CsUO3Br [P21/m] by r2SCAN shifted to the HSE06 gap+SOC → refractive index n at 20° from [100] (λ = 589 nm) 1.88, principal index of refraction at λ = 589 nm with vibration direction 35° from c 1.92, b-axis refractive index at 589 nm 2.01